DFT results

NaHg2GaS4 (I-42m), lattice parameters set to AgHg2GaS4 values by HSE06 => calculated band gap 1.9 eV
TiNi2Si2 (P4/mbm) by PBEsol => bulk modulus 187 GPa
Cd5ZnSe2Te4 (P3m1) by r²SCAN+SOC => calculated smallest direct gap 0.497 eV
SrCd2InSn (Fmm2) by PET-OMAD-S (machine-learned potential) => highest zone-centre vibration of the computed cell 181.2 cm⁻¹